Computed values

Formula; Symmetry; Theory; Remark; ΔHf [eV per atom]
Sr2Ba4Te5S; Cm; DFT (PBEsol); -; -1.82
SnTiBa2S6; Fm-3m; DFT (PBEsol); -; -1.32
M'-type TaGdO4; -; DFT (r2SCAN); -; -3.51
LaCuPt2Zn2; Cccm; DFT (r2SCAN); -; -0.72
NiTi3Co4; Im-3m; optB88-vdW; doubtful: it includes the strain energy of another functional's geometry; -0.36
La2NiP2; I4/mmm; DFT (PBEsol); -; -1.11
CrFe2Ti; P4/mmm; DFT (r2SCAN); doubtful; 0.10
Zn2SrO3; Immm; MACE-MPA-0+D3(BJ) (machine-learned potential); -; -2.04
Ag2S3; Fdd2; TM; doubtful: it includes the strain energy of another functional's geometry; 0.23
ZnSb2Te; R3m; PET-OMAD-S+D3(BJ) (machine-learned potential); -; -0.04
Ru3Rh; Pm-3m; DFT (r2SCAN); -; 0.08
HfCd6O8; Fm-3m; r2SCAN+D3(BJ); -; -1.72
Hf2MoAg; Fm-3m; SCAN; -; -0.09
Na2CsSbSe2S2; Fmm2; PET-OMat-S (machine-learned potential); -; -0.82
GeSb4STe6; P-3m1; r2SCAN+rVV10; -; -0.15
SnMg3Se4; P4/mmm; PET-OMat-S (machine-learned potential); -; -0.98
orthorhombic CuGeO3; -; DFT (r2SCAN); "not the ground state; doubtful: it includes the strain energy of another functional's geometry"; -1.36
CdMgTe2; Pmc21; PET-OMAD-S (machine-learned potential); -; -0.60
W4C2SiGe; P-6m2; DFT (r2SCAN); -; 0.14
SrMgCu2; R3m; r2SCAN+D3(BJ); -; 0.04
LuMg5Pd3Zn3; Imm2; DFT (r2SCAN); -; -0.44
ThMgN2; Pmmn; rVV10+SOC; -; -1.33
Zn3CdSeS3; Amm2; PET-MAD-S 1.6 (machine-learned potential); -; -0.90
SnMgSe2; R-3m; DFT (PBEsol); -; -0.80